First-principles data

Q: What does EAM (force field) give for Fe6Co2PdPtNi6 (Fmm2)?
A: The compression modulus is 154 GPa.

Task: estimate the PBEsol result for Ta3V2C5 (C2/m).
Answer: compression modulus 314 GPa

Q: What does r2SCAN give for BaPtGaPbGe (Aem2)?
A: The compression modulus is 65 GPa.

Task: estimate the r2SCAN result for Pb4SeTe2S (Cmmm).
Answer: compression modulus 47 GPa

Q: What does PBEsol give for Rb2ScSbTe4 (P2/m)?
A: The compression modulus is 31 GPa.

Task: estimate the PET-OMat-S (machine-learned potential) result for Ba3NiRu2Ir3Sb5As (P1).
Answer: compression modulus 61 GPa

Task: estimate the PET-OMAD-S (machine-learned potential) result for Ta2NbVO10 (Pm).
Answer: compression modulus 63 GPa

Task: estimate the PET-OMat-S (machine-learned potential) result for CaFe3O4 (Pm-3m).
Answer: compression modulus 127 GPa

Task: estimate the PET-OMat-S (machine-learned potential) result for ordered AgAlS0.5Se1.5 (C2).
Answer: compression modulus 54 GPa

Task: estimate the PET-OMat-S (machine-learned potential) result for YRu2GeSi (I4mm).
Answer: compression modulus 143 GPa

Q: What does PBEsol give for La2Zn2CdGa2 (C2/m)?
A: The compression modulus is 66 GPa.

Task: estimate the MACE-MPA-0 (machine-learned potential) result for BeZnTe2 (Cm).
Answer: compression modulus 57 GPa